Computed values

## TS2 for cleavage of the Si–N bond of Si(OH)3–NHSiF3 (silicon nitride cluster model) by aqueous HF, 3 further explicit waters, etchant at 1 mol/L, associative path; at this point: H transfer
ωB97M-V/SMD//B3LYP-D4 results
Wiberg bond index of the Si–N bond to the leaving group: 0.47
IAO net charge q(Si) of the central atom: 1.89 e
charge of the departing N atom in the intrinsic atomic orbital basis: -1.13 e

## the fourth transition state in the aqueous cleavage of the Si-N bond of Si(NH2)3-NHSi(OH)3 (a cluster model of silicon nitride) by HF2⁻, 3 further explicit waters, etchant at 1 mol/L, associative path; at this point: Si-N breaks
ωB97M-V/SMD//B3LYP-D4 results
Wiberg bond index of the Si–N bond to the leaving group: 0.18
IAO net charge q(Si) of the central atom: 1.81 e
charge of the departing N atom in the intrinsic atomic orbital basis: -1.01 e

## second intermediate (IM2) in the aqueous-phase, NH3-promoted hydrolysis of the Si-N bond of silicon nitride modeled as the cluster Si(NHSiH3)3-NH2, 3 further explicit waters, etchant at 1 mol/L, associative path; at this point: adduct
ωB97M-V/SMD//B3LYP-D4 results
Wiberg bond index of the Si–N bond to the leaving group: 0.36
IAO net charge q(Si) of the central atom: 1.70 e
charge of the departing N atom in the intrinsic atomic orbital basis: -0.77 e
Si–O Wiberg index for the newly created bond: 0.69

## third intermediate in the aqueous cleavage of the Si-N bond of Si(NH2)3-NHSi(CH3)3 (a cluster model of SiCN) by H3PO4, 3 further explicit waters, etchant at 1 mol/L, associative path; at this point: adduct
ωB97M-V/SMD//B3LYP-D4 results
Wiberg bond index of the Si–N bond to the leaving group: 0.56
IAO net charge q(Si) of the central atom: 1.75 e
charge of the departing N atom in the intrinsic atomic orbital basis: -0.96 e
Si–O Wiberg index for the newly created bond: 0.76